Simulation summary

| Formula | Symmetry | Theory | Theoretical band gap with spin-orbit coupling [eV] |
|---|---|---|---|
| Cd<sub>2</sub>Eu<sub>5</sub>Sb<sub>5</sub>F | Cmcm | r2SCAN+rVV10 | 0.00 |
| NiGdSb<sub>2</sub> | P4/nmm | DFT-r2SCAN | 0.00 |
| Sc2NiIr | Fm-3m | DFT-r2SCAN | 0.00 |
| CrInAuTe<sub>3</sub> | Cmcm | r2SCAN+rVV10 | 0.00 |